First-principles data

According to r2SCAN meta-GGA, BaPd2S4 in P21/m has a calculated bandgap energy of 1.07 eV.